Computed values

B3NP2 (Imm2), (100) surface, 9.0 Å film by vdW-DF-cx => EA 4.64 eV
monoclinic NaOH (P21/m), (010) surface, 5.1 Å film by PBE+D3 => EA 1.32 eV
ZrOSe (P4/nmm), (100)-oriented surface, 5.5 Å film by DFT (PBE) => EA 3.98 eV
LiGe2N3 (Cmc21), (110) surface, 14.3 Å film by DFT (r2SCAN) => EA 2.91 eV
CsSrBr3 (Pnma), (100)-oriented surface, 4.2 Å film by PBE+D4 => EA 2.40 eV
WZ InP, (10-10)-oriented surface, 7.3 Å film by HSE06@PBE => EA 3.86 eV; vs lab value: InP (zinc blende, F-43m): electron affinity 4.38 eV (300 K)
tetragonal ZrOS (P4/nmm), (100)-oriented surface, 5.4 Å film by DFT-LDA => EA 4.40 eV
Sc3Y2N5 (I4/mmm), (110) surface, 4.7 Å film by DFT (PBE) => EA 2.51 eV
alpha-quartz GeO2 (P3_121), (0001)-oriented surface, 5.8 Å film by DFT (PBE) => EA 6.27 eV
Ge2PBr, neutral P(Br) center in a sheet, under +2% of biaxial strain in its plane, 32-atom cell by DFT (PBE) (remark: doubtful) => EA 4.69 eV
Ta2O5 (Pmmn), (010)-oriented surface, 13.1 Å film by PBE0@PBE => EA 3.73 eV; vs lab value: Ta2O5 (phase not stated): electron affinity 3.3 eV
delafossite AgAlO2 (R-3m), (11-20) surface, 4.4 Å film by DFT (PBEsol) => EA 4.06 eV